Simulation summary

At the DFT-PBEsol level, Mg₂Zn₂SiGeO₈ (Imm2) shows a CBM effective mass of 0.29 m₀.
According to DFT-PBE, a neutral Sb vacancy in rocksalt LaSb (Fm3̄m) (32-atom host supercell) has a mean density of states in a window of roughly ±0.4 eV centred on E_F of 0.332 states/eV per atom.